r2SCAN gives La2 Ni5 Pt5 (space group Pmmm, #47) a states at Fermi level with spin-orbit coupling of 0.69 per eV per atom and a cohesive energy with spin-orbit coupling of 5.26 eV/atom.